Calculated properties

Compound, Case, Functional, Remark, net per-cycle Cu growth at 300 °C [atoms/nm²], net per-cycle Cu growth at 400 °C [atoms/nm²]
"thermal ALD of Cu on Cu(111) from [Cu(Me-amd)]2, then O2, then NH3", "doses: 10 Pa for 2 s then 100 Pa for 10 s then 100 Pa for 10 s, with 5 s purges, Me-amd: N,N'-dimethylacetamidinate", a mean-field microkinetic model on RPBE//rev-vdW-DF2 (worse than guessing on published processes), "this model missed its lab check; the precursor already loosens a ligand as it lands; the model has no sink for the precursor's carbon, so any that stays limits growth; saturation is unsure, as dense layers rebuild the surface; no growth of Cu; that may be false, as this functional puts deposition too far uphill", 0.00, 0.12